At the rev-vdW-DF2 level, C at a subsurface interstitial site of Rh(100) (1.7 carbon atoms per nm², in the most stable of the sites lying up to 2.15 Å under the surface) shows a largest displacement of a host atom of 0.26 Å and a strain energy of the host lattice of 0.70 eV.

At the DFT (r2SCAN) level, Nb on Al's site paired with one Al vacancy in Al3Nb (I4/mmm) (D022 structure) (remark: not checked against measurements; uses lower magnetic states in which it wasn't relaxed) shows a migration volume (along c) of 1.0 Å³, a Vineyard attempt frequency (along c) of 19 THz and a magnitude of the saddle's imaginary frequency (along c) of 3.4 THz.

At the harmonic transition-state theory on RPBE//rev-vdW-DF2 level, the reaction RuO(dmpd)* → RuO* + dmpd* on Ru(10-11) (dmpd: 2,4-dimethylpentadienyl) shows a log10 of the forward rate constant in s⁻¹ (200 °C) of 6.0, a log10 of the forward rate constant in s⁻¹ (300 °C) of 7.3, a log10 of the forward rate constant in s⁻¹ (400 °C) of 8.1 and a log10 of the backward rate constant in s⁻¹ (300 °C, per site at unit coverages) of 6.5.

At the r²SCAN+rVV10 level, 5L WS2 (AbA CaC AcA CbC BcB) (atomic planes listed from the bottom, A/B/C for anions and a/b/c for cations) (remark: not checked against measurements) shows a mean electrostatic potential at layer 5's atoms minus layer 4's (from the bottom) of -7.5 mV and an electron transfer upward from layer 4 to layer 5 of 0.05 ×10¹² cm⁻².